crystal & space group & case & theory & remark & quadrupolar coupling constant χ of oxygen-17 [MHz] & atomic spin population (Voronoi partitioning) [electrons] \\
\hline
monoclinic HfO2 & P21/c & Al on Hf's site next to Lu on Hf's site, charge -1, spin 1/2, about C1 symmetry, nucleus: O with 1 Al at 1.89 Å, 1 Hf at 2.14 Å and 1 Lu at 2.57 Å, with the most spin & r2SCAN on HSE06 geometries & this charge is never the stable one & -8.83 & 0.528 \\